We ran LAK on r2SCAN geometries on an In atom (neighbours O at 2.04, 2.04, 2.07, 2.25 and 2.33 Å; nearest metal In at 3.08 Å; 3.67 Å from the defect) at an O vacancy (charge +1; the missing O was bonded to 2 In and 1 Ga; nearest metals Ga at 1.3 Å, In at 1.9 Å, In at 2.7 Å, Ga at 3.3 Å and Zn at 3.6 Å) in low-density a-InGaZnO₄ (ρ = 5.53 g/cm³) (remark: a learned potential made the glass; this form is never the stable one in HSE06) and found that its site-projected s spin magnetisation (PAW sphere) is 0.005 electrons, its p spin population ρp inside the atom's PAW sphere is 0.003 electrons and its atomic d spin population ρd within the PAW radius is 0.001 electrons.
We ran r2SCAN on an O atom (neighbours Ga at 1.89 Å (which has 5 O), Ga at 1.89 Å (4 O), Ga at 1.94 Å (4 O); 2.77 Å from the defect) at an O vacancy (charge +1; the missing O was bonded to 3 Ga; nearest metals Ga at 1.7 Å, Ga at 2.1 Å, Ga at 2.4 Å, Ga at 2.6 Å and Ga at 3.3 Å) in non-crystalline Ga₂O₃ (remark: a learned potential made the glass; this form is never the stable one in HSE06) and found that its site-projected s spin magnetisation (PAW sphere) is 0.008 electrons and its p spin population ρp inside the atom's PAW sphere is 0.052 electrons.
When an In atom (neighbours O at 2.06, 2.14, 2.16, 2.18 and 2.25 Å; nearest metal Zn at 3.04 Å; 5.19 Å from the defect) at an O vacancy holding one H (charge 0; as H on metal; the missing O was bonded to 1 Ga and 3 Zn; nearest metals Zn at 1.6 Å, Zn at 1.7 Å, Zn at 1.8 Å, Zn at 3.5 Å and Zn at 3.5 Å) in a-InGaZnO (In:Ga:Zn = 1:3:6) is calculated with LAK on r2SCAN geometries (remark: a learned potential made the glass; this form is never the stable one in HSE06), the site-projected s spin magnetisation (PAW sphere) is 0.001 electrons, the p spin population ρp inside the atom's PAW sphere is 0.001 electrons and the atomic d spin population ρd within the PAW radius is 0.001 electrons.
When a Ga atom (neighbours O at 1.83, 1.83 and 1.85 Å; nearest metal Ga at 2.84 Å; 1.91 Å from the defect) with the most spin in its sphere at an O vacancy (charge +1; the missing O was bonded to 4 Ga; nearest metals Ga at 1.9 Å, Ga at 2.2 Å, Ga at 2.3 Å, Ga at 2.4 Å and Ga at 3.5 Å) in amorphous In-Ga mixed oxide with a molar In-to-Ga ratio of 1:5 is calculated with LAK on r2SCAN geometries (remark: a learned potential made the glass; it may ionize in a larger cell; this form is never the stable one in HSE06), the site-projected s spin magnetisation (PAW sphere) is 0.100 electrons, the p spin population ρp inside the atom's PAW sphere is 0.092 electrons and the atomic d spin population ρd within the PAW radius is 0.010 electrons.